{"compound": "GaSb₀.₇₅As₀.₂₅/GaSb₀.₅As₀.₅ heterojunction, strained to InP (001)", "method": "HSE06 + SOC", "conduction band offset of the second layer with respect to the first layer [eV]": -0.139, "valence band offset of the first layer with respect to the second layer [eV]": 0.246, "calculated band gap of the first layer [eV]": 0.634, "calculated band gap of the second layer [eV]": 0.741}
{"compound": "cubic TlBr (110) on top of rhombohedral KSmS₂ (101̄4)", "method": "r2SCAN+rVV10 with HSE06 band edges", "remark": "4f levels left out", "valence band offset of the film with respect to the substrate [eV]": 0.0188, "conduction band offset of the film with respect to the substrate [eV]": -1.22}
{"compound": "cubic Ca (111) deposited on fcc Pb (111), coincidence cell 2", "method": "r2SCAN+rVV10", "work of interfacial separation [J/m2]": 1.30, "d_min (film–substrate) [Å]": 3.13, "work function difference (film minus the substrate) [eV]": -0.598}
{"compound": "trigonal MnZnO₂", "space_group": "P3m1", "method": "r2SCAN", "E_form [eV/atom]": -1.75}
{"compound": "tetragonal MgF₂ (101) on top of trigonal SrSb₂O₆ (112̄0)", "method": "r2SCAN+rVV10 with HSE06 band edges", "valence band offset of the film with respect to the substrate [eV]": -0.985, "conduction band offset of the film with respect to the substrate [eV]": 3.79}
{"compound": "Fm-3m TiC(100) on Im-3m W(110)", "method": "r2SCAN+rVV10", "work of interfacial separation [J/m2]": 4.51, "d_min (film–substrate) [Å]": 2.12, "work function difference (film minus the substrate) [eV]": -0.406}
{"compound": "β-Ta₂N (101̄0) deposited on orthorhombic Si₂N₂O (100), coincidence cell 2", "method": "r2SCAN+rVV10", "d_min (film–substrate) [Å]": 2.06}
{"compound": "Ca2PbHfO6", "space_group": "P21/m", "method": "PBEsol", "net magnetic moment μ [μB per atom]": 0.00}
{"compound": "rhombohedral AlF₃ (101̄4) deposited on zircon-type CaCrO₄ (101)", "method": "r2SCAN+rVV10", "work of interfacial separation [J/m2]": 1.37, "d_min (film–substrate) [Å]": 1.87, "interface dipole [eV]": 2.52}
{"compound": "L12 NbIr₃ (100) deposited on fcc Pb (100)", "method": "r2SCAN+rVV10", "work of interfacial separation [J/m2]": 3.22, "d_min (film–substrate) [Å]": 2.74, "work function difference (film minus the substrate) [eV]": 1.13}
{"compound": "Fm-3m Au(111) on P63mc CdSe(0001)A", "method": "r2SCAN+rVV10", "remark": "this method failed a lab check: work of separation", "work of interfacial separation [J/m2]": 1.04}
{"compound": "interface between Ir (001) and Y₂Si₂O₇ (110)", "method": "r2SCAN+rVV10", "remark": "this method failed a lab check: a work of adhesion's change between two substrates", "work of separation (WoS) [J/m2]": 1.56, "work of adhesion (capped at twice the metal surface energy) [J/m2]": 1.56, "θc [°]": 124}